Calculated properties

HSE06 gives Ca2TiSnPN3 (space group Pm, No. 6) ((001)-plane biaxial strain: +1.2%) a calculated E_gap of 0.94 eV.
PBEsol+DMFT predicts that Zr3NbTi2Ge4 (space group Amm2, No. 38) ((100)-plane biaxial strain: +0.8%) has a calculated E_gap of 0.00 eV.
PBEsol predicts that ordered Ta0.25Nb0.75B (space group Pm-3m, No. 221) (under uniaxial strain of -1.6% in the [110] direction) has a mean atomic volume of 11.9 Å3/atom.
LDA+U gives cobalt niobate (CoNb2O6) (space group C2/m, No. 12) a magnetization M of 0.33 μ_B/atom.